DFT results

Crystal  Symmetry  Case  Functional  Remark  Result
TiN(111) capped by 1 ML O in the next-layer N positions, with one in three O bearing H  -  reaction O-H* + MoOF4 → O-MoOF3* + HF, 0.93 nm² supercell, gas pressure 10 Pa  transition-state theory on r²SCAN+rVV10  this method missed its lab check on sticking probabilities; crowded by its periodic images; the adsorbed molecule is an ion; with estimated vibrations  Arrhenius activation energy of the surface reaction starting from the adsorbed state at 250 °C 0.32 eV; log10 of the frequency factor for reaction of the adsorbed molecule in s⁻¹ at 250 °C 12.3; common logarithm of the forward reaction rate coefficient (per second, from the adsorbed state) at 250 °C 9.3
metathesis reaction NbF5 + SiH2Cl2 → NbClF4 + SiH2ClF in the gas phase  -  -  PW6B95-D3(BJ)//ωB97X-D3(BJ)  not checked against measurements  heat of reaction ΔH at 298 K -18.3 kJ/mol
Cu  Fm-3m  N-S pair (interstitial N and S on Cu's site), 108-site supercell, 3.97 Å apart, sharing 1 host neighbour, N beside 6 Cu  r2SCAN  -  change in relaxation volume upon pair formation -0.3 Å³; largest shift in position of any host atom 0.15 angstrom; Bader charge on N -1.20 e; minimum N-Cu distance 1.91 angstrom; Bader charge on S -0.75 e; minimum S-Cu distance 2.47 angstrom
the gas-phase reaction Rh(C5Me5)(cod) + NH3 → Rh(NH2)(cod) + C5Me5H  -  cod: 1,5-cyclooctadiene  transition-state theory on ωB97M-V//PBE0-D3(BJ)  not checked against measurements; the saddle lies below the separated products; the barrier from the reactants' complex may be much higher  log10 of the pseudo-first-order rate constant in s⁻¹ at 100 Pa of co-reactant and 200 °C -19.4; log10 of the pseudo-first-order rate constant in s⁻¹ at 100 Pa of co-reactant and 300 °C -15.8; log10 of the pseudo-first-order rate constant in s⁻¹ at 100 Pa of co-reactant and 400 °C -13.2
gas-phase Ga(NH2)2 fragmentation yielding Ga(NH2) and NH2  -  -  CCSD(T)//ωB97X-D3(BJ)  not checked against measurements  BDE at 0 K 1.62 eV
Pt  Fm-3m  adsorbed atomic H on the (111) surface, unreconstructed, with the A step (close-packed, with a square microfacet), on the vicinal (557) surface with terraces 13.6 Å wide, one H per 8.3 Å of step  r²SCAN+rVV10 on rescaled PBEsol geometries  not checked against measurements; a single point with large forces left, so relaxing it would change the energy  terrace-to-step segregation energy (lowest-energy site on each, positive for enrichment at steps) 0.16 eV; ΔE_step per unit step length (H, terrace → step) -19 meV/Å; dilute-limit Boltzmann estimate of log10(best step site occupancy/best terrace site occupancy) at 25 °C 2.6; dilute-limit Boltzmann estimate of log10(best step site occupancy/best terrace site occupancy) at 200 °C 1.7; dilute-limit Boltzmann estimate of log10(best step site occupancy/best terrace site occupancy) at 400 °C 1.2
V_O plus 2 N replacing 2 neighboring O, near the a-HfO2/a-InGa3Zn2O8 heterointerface  -  at a depth of 0.7 Å in amorphous InGa3Zn2O8 from interface 1  HSE06  one site in one model; a nearby site is lower; a lower state of another sort isn't counted; a lower structure may be missing; the defect moves or rebonds away from this site; includes a wider rearrangement of the stack; not checked against measurements  E_pass (N2 and O2 molecular references, < 0 if exothermic) at EF = E_midgap of amorphous InGa3Zn2O8 5.95 eV
the reaction TaCp(CO)* → Ta(CO)* + (Cp)* on Al-terminated Al3Ta(110)  -  -  harmonic transition-state theory on optB88-vdW//rev-vdW-DF2  the same calculation in rev-vdW-DF2 missed its lab check on barriers; only an estimate, as no saddle converged  log10 kf(200 °C) in s⁻¹ -13.2; log10 kf(300 °C) in s⁻¹ -8.6; log10 kf(400 °C) in s⁻¹ -5.3; log10 of the site-normalized backward rate constant in s⁻¹ at unit coverages, 300 °C 7.1
gaseous THF  -  name: tetrahydrofuran  ωB97X-D3(BJ)  -  lowest sum of Hirshfeld atomic charges over one CH2 group 0.01 e; maximum Hirshfeld group charge q_max(CH2) 0.08 e; Hirshfeld charge on O -0.20 e
CF2(ads) on a-SiO2, Si-CH3 site density 4.1 /nm²  -  molecular adsorbate, areal density 0.69 nm⁻²  ωB97M-V//r²SCAN+rVV10  not checked against measurements; one small patch, and a learned potential made the glass; at best metastable, as a reacted form is lower in r2SCAN+rVV10  energy of adsorption, negative when adsorption is favorable -0.34 eV
bare AlN(11-20)  -  reaction Si (adatom) + Al (top layer) → Si (top layer) + Al (adatom) (an adatom's exchange into the top layer), 1.07 nm² simulation cell  transition-state theory on HSE06-D3(BJ)//r²SCAN+rVV10  not checked against measurements; its electronic state is in doubt  lg(k/s⁻¹) at 1100 °C 7.1; lg(k/s⁻¹) at 1350 °C 8.1; lg(k/s⁻¹) at 1600 °C 8.8
As2Se3  C2/m  Na at the As position, 4i site, CN = 3 (Se), d_avg = 2.47 Å, each μ equal to that of the pure element  rev-vdW-DF2 with HSE06 band edges  not converged with the cell's size; not checked against measurements  midgap formation energy -1.00 eV; favored charge state for the Fermi level at the gap center -2 e